First-principles data

At the LDA level, Sn$_2$OF$_2$ (C2/m) shows an electron effective mass of 0.77 m0.
At the TASK level, Al$_4$S$_3$Se$_3$ (P2/m) (remark: doubtful) shows an electron effective mass of 0.34 m0.
At the PBEsol level, YSc$_2$GaN$_4$ (Cm) (under 16 GPa pressure) shows an electron effective mass of 0.27 m0.
At the PBE level, GeZr$_3$O$_8$ (P$\bar{4}$m2) shows an electron effective mass of 0.37 m0.
According to PBEsol, GeSnSi4N8 (P1) has an electron effective mass of 0.35 m0.
At the r2SCAN level, ScBa$_2$TaO$_6$ (Amm2) (remark: doubtful) shows an electron effective mass of 0.67 m0.
According to r2SCAN, Sc$_2$TaNbO$_8$ (I$\bar{4}$) has an electron effective mass of 2.36 m0.
According to GLLB-SC, CdZn$_5$Te$_6$ (C222) has an electron effective mass of 0.08 m0.
At the rSCAN level, SiGe (P3m1) (remark: doubtful: the k-points may have missed a band edge, or a crossing of bands) shows an electron effective mass of 0.25 m0.
According to PBE, Na$_2$TaNbO$_6$ (R3) (-1% equibiaxial strain in (0001)) has an electron effective mass of 2.70 m0.
According to r2SCAN, Ba$_2$Li$_2$CS (P$\bar{6}$m2) has an electron effective mass of 0.36 m0.
At the LAK level, AlPb$_2$BiO$_6$ (Fm$\bar{3}$m) (remark: doubtful: the gap is so narrow that the bands may be inverted) shows an electron effective mass of 0.21 m0.
According to PBE, SnGe4Si7 (Cm) (+0.75% uniaxial strain along [010]) (remark: doubtful) has an electron effective mass of 0.13 m0.
At the r2SCAN level, BaHf2O6Sr (No. 225) shows an electron effective mass of 0.48 m0.
At the LDA level, Cd$_2$MnTe$_3$ (Cm) (+3% axial strain in the [010] direction) shows an electron effective mass of 0.12 m0.
At the GLLB-SC level, HfSnS$_2$Se$_2$ (P3m1) (-4.5% equibiaxial strain in (0001)) shows an electron effective mass of 0.42 m0.
According to PBEsol, PtPdF$_8$ (C2) (+1% axial strain in the [100] direction) (remark: doubtful: the k-points may have missed a band edge, or a crossing of bands) has an electron effective mass of 3.52 m0.
According to r2SCAN, YSc$_4$AlN$_6$ (Cm) has an electron effective mass of 0.25 m0.
According to PBE, Na6Cl5Br (Cmmm) (-0.5% biaxial strain in the (010) plane) has an electron effective mass of 0.39 m0.
According to PBE, In$_3$Al$_2$GaP$_3$As$_3$ (Cm) (-2% axial strain in the [001] direction) has an electron effective mass of 0.06 m0.
According to optB88-vdW, Ba2ZrTiO6 (P4/mmm) (+1.5% uniaxial strain along [110]) (remark: doubtful) has an electron effective mass of 0.70 m0.
At the vdW-DF2 level, Al2ScN3 (P3m1) (+4.5% uniaxial strain along [1-100]) shows an electron effective mass of 0.77 m0.
According to PBEsol+D3(BJ), In$_3$GaSe$_4$ (P3m1) (remark: doubtful: the gap is so narrow that the bands may be inverted) has an electron effective mass of 0.06 m0.
At the r2SCAN level, CdHg$_5$Se$_6$ (P1) shows an electron effective mass of 0.46 m0.
At the r2SCAN+rVV10 level, ScPbPI$_2$ (P$\bar{6}$m2) shows an electron effective mass of 0.89 m0.
According to PBE, rutile titanium dioxide (+3% equibiaxial strain in (001)) (remark: doubtful) has an electron effective mass of 0.84 m0. In the lab, unstrained TiO2 (anatase, I41/amd) shows an electron mass of 1 m_e (approximate).
According to RPBE, Be$_2$GaN$_2$Cl (P$\bar{6}$m2) has an electron effective mass of 0.69 m0.
At the PBEsol level, Sr$_2$TiHfO$_6$ (I4/m) (remark: doubtful) shows an electron effective mass of 0.79 m0.
According to PBE, PbGeSSe (Pmn2$_1$) (shear strain of +4.5% between the [001] and [100] directions) has an electron effective mass of 0.29 m0.
At the PBE+rVV10L level, Li$_2$ZrMoO$_6$ (R3) (remark: doubtful) shows an electron effective mass of 1.40 m0.
At the r2SCAN level, Mg$_2$SnSiN$_4$ (C2) (+3.6% equibiaxial strain in (001)) shows an electron effective mass of 0.26 m0.
At the r2SCAN level, ScCu2InO4 (C2/m) shows an electron effective mass of 0.53 m0.